Simulation summary

Si(100)-(2×1), with one H on each dimer atom, reaction Mo(cht)(CO)3 → Mo(cht)(CO)2* + CO (Mo(cht)(CO)3 = tricarbonyl(cycloheptatriene)molybdenum), 1.18 nm² cell by optB88-vdW//r²SCAN+rVV10 (remark: r2SCAN+rVV10 missed its lab check on barriers) => activation barrier (from the adsorbed state) 1.53 eV, transition-state energy (relative to the separated reactants) 0.82 eV